Simulation summary

3C-SiC in F-43m, Zn on Si's site, neutral, 2 unpaired electrons, 1e20 defects/cm³ by r2SCAN + T-matrix and Boltzmann transport (remark: this method missed its lab check; leaves out scattering by the defect's spin or reorientation; rough, as its spin state depends on the k-points) => average phonon-defect relaxation rate 1/τ at 2 THz, force-constant change only 0.84 ns⁻¹, average phonon-defect relaxation rate 1/τ at 3 THz, force-constant change only 5.6 ns⁻¹, average phonon-defect relaxation rate 1/τ at 4 THz, force-constant change only 28 ns⁻¹, average phonon-defect relaxation rate 1/τ at 6 THz, force-constant change only 250 ns⁻¹, average phonon-defect relaxation rate 1/τ at 8 THz, force-constant change only 150 ns⁻¹, average phonon-defect relaxation rate 1/τ at 12 THz, force-constant change only 80 ns⁻¹